Computed values

r²SCAN+rVV10 predicts that Tl2InAlSe4 (space group #5) has a distance to the next valence band of 0.34 eV. DFT-r2SCAN gives barium monoaluminate (space group #40) a distance to the next valence band of 0.15 eV. DFT-r2SCAN predicts that Y3SbS6 (space group Cmc21) has a distance to the next valence band of 0.45 eV. DFT-r2SCAN predicts that BaCa2V2O8 (space group #148) has a distance to the next valence band of 0.00 eV. DFT-r2SCAN predicts that rubidium niobate (space group #2) has a distance to the next valence band of 0.09 eV. r²SCAN+rVV10 predicts that KLiTeCl6 (space group #149) has a distance to the next valence band of 0.81 eV. DFT-r2SCAN predicts that BaTiP2S8 (space group #147) has a distance to the next valence band of 0.49 eV. DFT-r2SCAN gives AgBiPdS3 (space group #19) a distance to the next valence band of 0.00 eV. r²SCAN+rVV10 predicts that Rb2CeSm2Se6 (space group C2/m) has a distance to the next valence band of 0.00 eV. DFT-r2SCAN predicts that T2-MgAl2C2 (space group #164) has a distance to the next valence band of 0.17 eV. r²SCAN+rVV10 gives AcSCl (space group P21/c) a distance to the next valence band of 0.00 eV. DFT-r2SCAN gives Cd3O2(SO4) (space group P-1) a distance to the next valence band of 0.17 eV. DFT-r2SCAN gives Ca2AsPO7 (space group Cm) a distance to the next valence band of 0.21 eV. DFT-r2SCAN gives Sr2LuSbO6 (space group #12) a distance to the next valence band of 0.07 eV. r²SCAN+rVV10 gives C3H6AgClN4 (space group #62) a distance to the next valence band of 0.00 eV. r²SCAN+rVV10 gives C21H13N3O2 (space group #2) a distance to the next valence band of 0.02 eV. DFT-r2SCAN predicts that Cs4Rb3NaF8 (space group #166) has a distance to the next valence band of 0.00 eV. r²SCAN+rVV10 gives C16H15FN2Pd (space group #15) a distance to the next valence band of 0.00 eV. r²SCAN+rVV10 gives PbGa2Br8 (space group C2/m) a distance to the next valence band of 0.06 eV. DFT-r2SCAN gives AgMg2GaS4 (space group #121) a distance to the next valence band of 0.25 eV. DFT-r2SCAN predicts that RbK2NaH4 (space group #63) has a distance to the next valence band of 0.00 eV. DFT-r2SCAN gives BaUO2(PO4)F (space group #14) a distance to the next valence band of 0.00 eV. DFT-r2SCAN gives Sr10O(PO4)6 (space group P3) a distance to the next valence band of 0.00 eV. r²SCAN+rVV10 predicts that Ag2SnTeSe2 (space group #36) has a distance to the next valence band of 0.00 eV. r²SCAN+rVV10 gives C16H11N5S2 (space group #2) a distance to the next valence band of 0.05 eV. DFT-r2SCAN predicts that strontium tungsten oxide (space group #14) has a distance to the next valence band of 0.00 eV. r²SCAN+rVV10 predicts that Lu3SCl7 (space group #156) has a distance to the next valence band of 0.24 eV. DFT-r2SCAN gives ScOF (space group Fddd) a distance to the next valence band of 0.00 eV. DFT-r2SCAN predicts that RbCON4H (space group #2) has a distance to the next valence band of 0.09 eV. r²SCAN+rVV10 gives Fr2SiS4 (space group #12) a distance to the next valence band of 0.00 eV. DFT-r2SCAN gives WSI (space group F-43m) a distance to the next valence band of 0.00 eV. DFT-r2SCAN predicts that Ag6Cl5F (space group C2/m) has a distance to the next valence band of 0.04 eV.